trigonal In4N2PAs (P3m1), Ge_P, substituted fraction x = 1/4 | r²SCAN | unit-cell parameter a 3.866 Å | c lattice constant 12.92 Å | average distance from the impurity site to the 4 nearest atoms 2.533 Å | atomic volume change ΔΩ/Ω_0 0.315 %
monoclinic In4Ga3P2As5 (Cm), N_P (site 2 of 2), substituted fraction x = 1/6 | r²SCAN | unit-cell parameter a 7.118 Å | b 4.110 Å | c lattice constant 23.80 Å | average distance from the impurity site to the 4 nearest atoms 2.165 Å | atomic volume change ΔΩ/Ω_0 -2.030 %
orthorhombic Cr3Fe2Ir4 (Immm) | MACE-MPA-0 (machine-learned potential) (remark: not the ground state; doubtful: the cell and its end members may not have kept one structure) | mixing energy relative to Fe5Ir4 and Cr5Ir4 in the I4/mmm structure -45.33 meV per atom
orthorhombic ordered Si0.5Ge0.1Sn0.4 (Imm2), Sn_Si× (site 5 of 5), supercell of 30 atoms | HSE06 | calculated largest gap near E_F 0.608 eV | calculated HOMO-LUMO gap 0.608 eV